Calculated properties

We ran r2SCAN on r2SCAN+rVV10 geometries on intact adsorbed Sn(NMe2)4 on (2×2)-O/Ru(0001) (0.25 ML, hcp hollow) (θ = 0.99 nm⁻²) (remark: at best metastable, as a reacted form is lower; a bond of the surface opens) and found that its work function with the adsorbate is 4.34 eV.
We ran r2SCAN on r2SCAN+rVV10 geometries on intact adsorbed C2H4 on pristine NiAl(110) (θ = 1.08 nm⁻²) and found that its work function with the adsorbate is 4.30 eV.
We ran r2SCAN on r2SCAN+rVV10 geometries on intact adsorbed HfF4 on clean Mo(110) surface (θ = 0.89 nm⁻²) and found that its work function with the adsorbate is 4.93 eV.
When intact adsorbed MeSH on pristine TiN(100) (θ = 0.86 nm⁻²) is calculated with r2SCAN on r2SCAN+rVV10 geometries, the work function with the adsorbate is 2.36 eV.